We ran DFT (r2SCAN) on Zn<sub>2</sub>Si<sub>2</sub>As<sub>3</sub>P [C2] and found that its wavenumber of the most intense Raman band is 287 cm^-1, its Raman peak area percent (strongest line) is 19, its scattering efficiency per unit path length and solid angle of the strongest Raman peak is 730 ×10⁻⁹ per cm per sr, its Raman scattering efficiency dS/dΩ summed over all modes is 3700 ×10⁻⁹ per cm per sr and its average ion-clamped dielectric constant is 10.58.
We ran r2SCAN+rVV10 and r2SCAN on BaCa2Bi2 [P-3m1] and found that its wavenumber of the most intense Raman band is 76 cm^-1, its Raman peak area percent (strongest line) is 60, its scattering efficiency per unit path length and solid angle of the strongest Raman peak is 1500 ×10⁻⁹ per cm per sr, its Raman scattering efficiency dS/dΩ summed over all modes is 2500 ×10⁻⁹ per cm per sr and its average ion-clamped dielectric constant is 7.83.
We ran DFT (r2SCAN) on YTa(PO<sub>4</sub>)<sub>2</sub>(SO<sub>4</sub>) [Cc] and found that its wavenumber of the most intense Raman band is 1000 cm^-1, its Raman peak area percent (strongest line) is 11, its scattering efficiency per unit path length and solid angle of the strongest Raman peak is 41 ×10⁻⁹ per cm per sr, its Raman scattering efficiency dS/dΩ summed over all modes is 390 ×10⁻⁹ per cm per sr and its average ion-clamped dielectric constant is 2.76.
We ran DFT (r2SCAN) on NaLa<sub>2</sub>(CO<sub>3</sub>)<sub>3</sub>F [P-6m2] and found that its wavenumber of the most intense Raman band is 263 cm^-1, its Raman peak area percent (strongest line) is 43, its scattering efficiency per unit path length and solid angle of the strongest Raman peak is 99 ×10⁻⁹ per cm per sr, its Raman scattering efficiency dS/dΩ summed over all modes is 230 ×10⁻⁹ per cm per sr and its average ion-clamped dielectric constant is 2.98.